| formula | case | theory | remark | result |
|---|---|---|---|---|
| a free-standing (-111) film of 6 cation layers cut from monoclinic (P21/c) HfO2 | with 2 H2O taken up on each face, doped with 1 La for Hf and 1 interstitial H per 44 Å² cell, dopants in the middle layers | r²SCAN+rVV10 | not checked against measurements; sensitive to the arrangement of H; the k-mesh can miss a band edge | ionisation energy (face with the higher vacuum level) 6.59 eV; ionisation energy (face with the lower vacuum level) 5.93 eV; electron affinity (face with the higher vacuum level) 2.43 eV; electron affinity (face with the lower vacuum level) 1.77 eV; theoretical band gap (counting any surface states) 4.15 eV |
| unsupported (001) nanosheet comprising 6 cationic layers of m-ZrO2 (P21/c) | p(2×1), clean surfaces, 2 Sm on Zr sites plus 1 O vacancy per 54 Å², dopants one cation layer below the surface | r²SCAN+rVV10 | not checked against measurements; includes a lasting rearrangement of the host; the k-mesh can miss a band edge; 4f levels left out | ionisation energy (face near the dopants) 7.59 eV; ionisation energy (far face) 8.12 eV; electron affinity (face near the dopants) 3.39 eV; electron affinity (far face) 3.91 eV; theoretical band gap (counting any surface states) 4.20 eV |